With r2SCAN meta-GGA, we obtain for CaNiRhGa2 (I-4m2) an unscreened intraband plasma energy of 4.62 eV, a lowest of the three principal unscreened plasma energies of 4.23 eV, a lowest plasmon frequency of 13.62 eV, a −Re(ε)/Im(ε) at a wavelength of 633 nm of 0.33, a fraction of incident sunlight absorbed by an opaque specimen of 39 % and a fraction of daylight transmitted by a 10-nm-thick film of 29 %.

With r2SCAN+rVV10, we obtain for CaC18 (P-62m) an unscreened intraband plasma energy of 4.42 eV, a lowest of the three principal unscreened plasma energies of 0.27 eV, a lowest plasmon frequency of 6.30 eV, a −Re(ε)/Im(ε) at a wavelength of 633 nm of 0.71, a fraction of incident sunlight absorbed by an opaque specimen of 50 % and a fraction of daylight transmitted by a 10-nm-thick film of 80 %.

Calculations on Cs2Ag2Cl5 (P4/mmm) with r2SCAN+rVV10 yield an unscreened intraband plasma energy of 2.31 eV, a lowest of the three principal unscreened plasma energies of 0.12 eV, a lowest plasmon frequency of 1.50 eV, an interband absorption onset energy of 0.38 eV, an extent of the optically clear region above the plasmon energy of 0.18 eV and a fraction of incident sunlight absorbed by an opaque specimen of 76 %.

With r2SCAN meta-GGA, we obtain for Mg5Au (Cmcm) an unscreened intraband plasma energy of 6.13 eV, a lowest of the three principal unscreened plasma energies of 5.36 eV, a lowest plasmon frequency of 10.52 eV, a −Re(ε)/Im(ε) at a wavelength of 633 nm of 2.0, a fraction of incident sunlight absorbed by an opaque specimen of 15 % and a fraction of daylight transmitted by a 10-nm-thick film of 25 %.

With r2SCAN meta-GGA, we obtain for ZnIn6Sn2 (C2/m) an unscreened intraband plasma energy of 7.47 eV, a lowest of the three principal unscreened plasma energies of 6.68 eV, a lowest plasmon frequency of 11.52 eV, a −Re(ε)/Im(ε) at a wavelength of 633 nm of 2.3, a fraction of incident sunlight absorbed by an opaque specimen of 11 % and a fraction of daylight transmitted by a 10-nm-thick film of 13 %.

With r2SCAN meta-GGA, we obtain for Cu4Al (I4/m) an unscreened intraband plasma energy of 8.64 eV, a lowest plasmon frequency of 12.68 eV, a −Re(ε)/Im(ε) at a wavelength of 633 nm of 5.5, a fraction of incident sunlight absorbed by an opaque specimen of 19 %, a fraction of daylight transmitted by a 10-nm-thick film of 59 % and a spectral width of the hyperbolic regime of 0.00 eV.

Calculations on Ti4Mn3Pt (Pmmm) with r2SCAN meta-GGA yield an unscreened intraband plasma energy of 3.98 eV, a lowest of the three principal unscreened plasma energies of 3.49 eV, a lowest plasmon frequency of 14.90 eV, a fraction of incident sunlight absorbed by an opaque specimen of 42 %, a fraction of daylight transmitted by a 10-nm-thick film of 19 % and a spectral width of the hyperbolic regime of 0.00 eV.

Calculations on LaSnBi (Cmcm) with r2SCAN+rVV10 yield an unscreened intraband plasma energy of 4.65 eV, a lowest of the three principal unscreened plasma energies of 1.85 eV, a lowest plasmon frequency of 13.19 eV, a fraction of incident sunlight absorbed by an opaque specimen of 42 %, a fraction of daylight transmitted by a 10-nm-thick film of 31 % and a spectral width of the hyperbolic regime of 0.00 eV.

Calculations on ordered Mg1.5Zn0.5Ni (Fd-3m) with r2SCAN meta-GGA yield an unscreened intraband plasma energy of 4.00 eV, a lowest plasmon frequency of 12.11 eV, a −Re(ε)/Im(ε) at a wavelength of 633 nm of 0.63, a fraction of incident sunlight absorbed by an opaque specimen of 32 %, a fraction of daylight transmitted by a 10-nm-thick film of 24 % and an average interband dielectric loss factor ε″ over the 800–2500 nm band of 34.

With r2SCAN meta-GGA, we obtain for Nd2Ru3Ge5 (Ibam) an unscreened intraband plasma energy of 1.53 eV, a lowest of the three principal unscreened plasma energies of 0.97 eV, a lowest plasmon frequency of 17.30 eV, a fraction of incident sunlight absorbed by an opaque specimen of 51 %, a fraction of daylight transmitted by a 10-nm-thick film of 26 % and a spectral width of the hyperbolic regime of 0.00 eV.

With r2SCAN meta-GGA, we obtain for Sr3Ni2Ir7 (R-3m) an unscreened intraband plasma energy of 3.41 eV, a lowest of the three principal unscreened plasma energies of 2.67 eV, a lowest plasmon frequency of 22.17 eV, a −Re(ε)/Im(ε) at a wavelength of 633 nm of 0.30, a fraction of incident sunlight absorbed by an opaque specimen of 32 % and a fraction of daylight transmitted by a 10-nm-thick film of 14 %.

With r2SCAN meta-GGA, we obtain for Y6C2NS3 (C2/m) an unscreened intraband plasma energy of 3.45 eV, a lowest of the three principal unscreened plasma energies of 3.21 eV, a lowest plasmon frequency of 1.17 eV, an interband absorption onset energy of 1.43 eV, an extent of the optically clear region above the plasmon energy of 0.26 eV and a fraction of incident sunlight absorbed by an opaque specimen of 67 %.

Calculations on CsTl4Sb2 (Cmmm) with r2SCAN+rVV10 yield an unscreened intraband plasma energy of 2.90 eV, a lowest of the three principal unscreened plasma energies of 2.54 eV, a lowest plasmon frequency of 10.07 eV, a −Re(ε)/Im(ε) at a wavelength of 633 nm of 0.24, a fraction of incident sunlight absorbed by an opaque specimen of 45 % and a fraction of daylight transmitted by a 10-nm-thick film of 27 %.

With r2SCAN meta-GGA, we obtain for RhIn4 (P4/mmm) an unscreened intraband plasma energy of 6.26 eV, a lowest of the three principal unscreened plasma energies of 6.12 eV, a lowest plasmon frequency of 11.91 eV, a −Re(ε)/Im(ε) at a wavelength of 633 nm of 0.55, a fraction of incident sunlight absorbed by an opaque specimen of 32 % and a fraction of daylight transmitted by a 10-nm-thick film of 27 %.

With r2SCAN meta-GGA, we obtain for Y5Sc4Rh4 (I4/m) an unscreened intraband plasma energy of 1.88 eV, a lowest of the three principal unscreened plasma energies of 1.65 eV, a lowest plasmon frequency of 12.41 eV, a −Re(ε)/Im(ε) at a wavelength of 633 nm of 0.01, a fraction of incident sunlight absorbed by an opaque specimen of 45 % and a fraction of daylight transmitted by a 10-nm-thick film of 29 %.

Calculations on Zn2Ga2Al3 (P-1) with r2SCAN meta-GGA yield an unscreened intraband plasma energy of 9.24 eV, a lowest of the three principal unscreened plasma energies of 8.38 eV, a lowest plasmon frequency of 14.03 eV, a −Re(ε)/Im(ε) at a wavelength of 633 nm of 1.3, a fraction of incident sunlight absorbed by an opaque specimen of 15 % and a fraction of daylight transmitted by a 10-nm-thick film of 10 %.

Calculations on BaMg2Pt2 (I4/mmm) with r2SCAN meta-GGA yield an unscreened intraband plasma energy of 4.38 eV, a lowest of the three principal unscreened plasma energies of 3.77 eV, a lowest plasmon frequency of 6.60 eV, a fraction of incident sunlight absorbed by an opaque specimen of 43 %, a fraction of daylight transmitted by a 10-nm-thick film of 36 % and a spectral width of the hyperbolic regime of 0.00 eV.

With r2SCAN meta-GGA, we obtain for ScZnGa4 (Immm) an unscreened intraband plasma energy of 6.36 eV, a lowest of the three principal unscreened plasma energies of 5.92 eV, a lowest plasmon frequency of 14.17 eV, a −Re(ε)/Im(ε) at a wavelength of 633 nm of 0.36, a fraction of incident sunlight absorbed by an opaque specimen of 28 % and a fraction of daylight transmitted by a 10-nm-thick film of 12 %.

Calculations on CaInGa4 (P6/mmm) with r2SCAN meta-GGA yield an unscreened intraband plasma energy of 6.80 eV, a lowest of the three principal unscreened plasma energies of 5.00 eV, a lowest plasmon frequency of 12.85 eV, a −Re(ε)/Im(ε) at a wavelength of 633 nm of 0.89, a fraction of incident sunlight absorbed by an opaque specimen of 21 % and a fraction of daylight transmitted by a 10-nm-thick film of 11 %.

With r2SCAN meta-GGA, we obtain for Ir2PtB2 (I4/mmm) an unscreened intraband plasma energy of 6.50 eV, a lowest of the three principal unscreened plasma energies of 1.67 eV, a lowest plasmon frequency of 12.16 eV, a −Re(ε)/Im(ε) at a wavelength of 633 nm of 0.28, a fraction of incident sunlight absorbed by an opaque specimen of 32 % and a fraction of daylight transmitted by a 10-nm-thick film of 23 %.

With r2SCAN meta-GGA, we obtain for La2Y3Ag3 (Immm) an unscreened intraband plasma energy of 3.29 eV, a lowest of the three principal unscreened plasma energies of 2.68 eV, a lowest plasmon frequency of 11.12 eV, a −Re(ε)/Im(ε) at a wavelength of 633 nm of 0.66, a fraction of incident sunlight absorbed by an opaque specimen of 37 % and a fraction of daylight transmitted by a 10-nm-thick film of 34 %.

With r2SCAN meta-GGA, we obtain for Ca3Pt2As3 (Cmcm) an unscreened intraband plasma energy of 2.46 eV, a lowest of the three principal unscreened plasma energies of 1.11 eV, a lowest plasmon frequency of 14.68 eV, a fraction of incident sunlight absorbed by an opaque specimen of 58 %, a fraction of daylight transmitted by a 10-nm-thick film of 32 % and a spectral width of the hyperbolic regime of 0.16 eV.

With r2SCAN meta-GGA, we obtain for CaBe2Ge2-type TbIr2Si2 an unscreened intraband plasma energy of 4.18 eV, a lowest of the three principal unscreened plasma energies of 2.38 eV, a lowest plasmon frequency of 20.02 eV, a −Re(ε)/Im(ε) at a wavelength of 633 nm of 0.07, a fraction of incident sunlight absorbed by an opaque specimen of 45 % and a fraction of daylight transmitted by a 10-nm-thick film of 30 %.

Calculations on HfMo2Be9 (R-3m) with r2SCAN meta-GGA yield an unscreened intraband plasma energy of 2.21 eV, a lowest of the three principal unscreened plasma energies of 2.14 eV, a lowest plasmon frequency of 20.49 eV, a fraction of incident sunlight absorbed by an opaque specimen of 40 %, a fraction of daylight transmitted by a 10-nm-thick film of 16 % and a spectral width of the hyperbolic regime of 0.00 eV.